Simulation summary

Q: What does rev-vdW-DF2 give for adsorbed Al(CH3)2Cl2 on Al/Ru-terminated RuAl(110) (remark: a bond is so stretched that an adsorbate may be little more than its pieces; some starts fell apart, so it may be short-lived)?
A: The smallest bond length between Al of the adsorbate and Ru of the surface is 2.51 Å, the d_min(Al_ads-Al_surf) is 2.71 Å, the smallest bond length between C of the adsorbate and Ru of the surface is 2.22 Å, the smallest bond length between H of the adsorbate and Ru of the surface is 1.84 Å, the smallest bond length between Cl of the adsorbate and Ru of the surface is 2.56 Å and the smallest bond length between Cl of the adsorbate and Al of the surface is 2.54 Å.